DFT results

Formula	System	Functional	Remark	Result
one Si atom on free-standing graphene with a four-atom hole (one C and its three neighbours)	-	RPBE-D3(0) on r2SCAN+rVV10 geometries	r2SCAN+rVV10 missed the one such barrier measured; bonds of the sheet break open; partly strain, at r2SCAN+rVV10's lattice constant	relative energy ΔE at the permeation TS (vs. free atom) -2.22 eV; ΔETS (permeation, pristine-sheet adatom reference) -1.79 eV
one H atom on freestanding h-BN monolayer with a 4-atom nanopore (one B and its 3 nearest neighbours missing)	-	r2SCAN+rVV10	not checked against measurements; roughly relaxed, and needn't be a minimum or a saddle	E_rel at the neck of the widest channel, free-atom reference 0.19 eV
one B atom on free-standing monolayer 1H-MoS2 with two S vacancies, one in each face and as close as they can be	-	RPBE-D3(0) on r2SCAN+rVV10 geometries	r2SCAN+rVV10 missed the one such barrier measured; bonds of the sheet break open; partly strain, at r2SCAN+rVV10's lattice constant	relative energy ΔE at the permeation TS (vs. free atom) -4.53 eV; ΔETS (permeation, pristine-sheet adatom reference) -1.77 eV
single Se atom on free-standing 1L h-BN with a 21.8° 5–7 tilt grain boundary and N–N bonds	the two faces of the relaxed defect are inequivalent, one labelled upper	rev-vdW-DF2 on r2SCAN+rVV10 geometries	r2SCAN+rVV10 missed the one such barrier measured; bonds of the sheet break open; partly strain, at r2SCAN+rVV10's lattice constant	relative energy ΔE at the permeation TS (vs. free atom) 2.25 eV; ΔETS (permeation, pristine-sheet adatom reference) 2.92 eV